Calculated properties

Task: estimate the hybrid DFT (HSE06) result for a regular Ge-Ge bond with added H near the interface of GeO2 on Ge(001) (model 2) (0.0 Å into the Ge from interface 1) (remark: one site in one model; one charge is only metastable; the passivant doesn't stay bonded at the defect; this method missed its lab check).
Answer: Fermi energy relative to the Ge VBM at which charge states +1 and 0 are equally stable 1.74 eV and Fermi energy relative to the Ge VBM at which charge states +1 and -1 are equally stable 0.93 eV

Task: estimate the hybrid DFT (HSE06) result for near-interfacial oxygen vacancy in the Al$_{2}$O$_{3}$/Ge(001) system (6.0 Å into the amorphous Al2O3 from interface 1, the upper (001) face of Ge against Al2O3, at a site bonded to 3 Al) (remark: one site in one model; one charge is only metastable; includes a wider rearrangement of the stack; not converged with the cell's size; a lower structure may be missing; this method missed its lab check).
Answer: Fermi energy relative to the Ge VBM at which charge states +2 and +1 are equally stable 3.58 eV, depth of the (+2/+1) transition level below the Ge conduction band edge -2.91 eV, thermodynamic charge-state transition energy (+2/+1) measured from the valence band top of amorphous Al$_{2}$O$_{3}$ 5.84 eV, (+2/+1) charge transition level below the CBM of amorphous Al$_{2}$O$_{3}$ -0.41 eV, Fermi energy relative to the Ge VBM at which charge states +2 and 0 are equally stable 2.44 eV and depth of the (+2/0) transition level below the Ge conduction band edge -1.78 eV